DFT results

crystal & symmetry & theory & result \\
\hline
Ba2GaSbN & P21/m, no. 11 & HSE06 & calculated band gap including spin-orbit coupling 0.00 eV \\
ReAlGe & I4mm, no. 107 & r²SCAN shifted to the HSE06 gap + spin-orbit coupling & real part of the refractive index at 589 nm with the electric field perpendicular to c 4.39; refractive index at 589 nm for light polarized along c 5.20 \\